Computed values

Q: What does r²SCAN give for Lu2CoGa8 (P4/mmm, No. 123)?
A: The volume is 16.9 Å³/atom.

Task: estimate the r²SCAN+rVV10 result for the (100) surface of Sr2Pb2Ti3O10 (Fmm2).
Answer: surface energy 0.41 J/m2

Q: What does GGA-PBE give for Th2Ru2In (P4/mbm, No. 127)?
A: The density is 11.44 g/cm³, the energy above competing phases is 9 meV/atom, the cohesive energy is 6.12 eV/atom and the states at Fermi level is 0.89 per eV per atom.

Q: What does GGA-PBEsol give for CaIrInH6 (F-43m)?
A: The formation energy is -0.29 eV/atom.

Q: What does r²SCAN give for ordered Rb0.5Li0.5YO2 (R3m, No. 160)?
A: The volume is 15.2 Å³/atom.

Task: estimate the PBEsol result for Si: the Si(001) surface with 2 Ge and 3 H added, structure aca6f6.
Answer: energy from the start -0.15 eV

Q: What does r²SCAN give for ZrNiAl-type ScRuSi?
A: The density is 6.28 g/cm³, the energy above competing phases is -90 meV/atom, the cohesive energy is 5.96 eV/atom and the states at Fermi level is 0.21 per eV per atom.

Q: What does r²SCAN+D4 give for aluminum oxide iodide (AlOI) (Pca21, No. 29)?
A: The volume is 22.8 Å³/atom.